Simulation summary

1. polar o-phase of HfO₂ (Pca2₁), (111) film, -2% biaxial strain, single domain, axis 1 = long axis, axis 3 ∥ P (fluorite reference): r2SCAN+rVV10 clamped-ion piezoelectric constant e33 0.63 C/m², internal-strain part of the piezoelectric constant e33 -2.38 C/m², clamped-ion elastic constant C33 478 GPa
2. 4H-silicon carbide, Cᵢ-B_Si pair, 4H polytype, charge +1, on the Si site with 4 C at 1.88 to 1.89 Å, atom: Si with 4 C at 1.88 to 2.03 Å, 3.1 Å from the defect: HSE06 ΔSCF on r2SCAN geometries (remark: such values missed their lab check; the frozen core may make Si's shifts 10 to 20% too large) core-level Si 2p binding-energy shift (relative to the same site in the perfect crystal) 0.65 eV, core-level Si 2p binding-energy shift (relative to the mean over Si's sites in the perfect crystal) 0.67 eV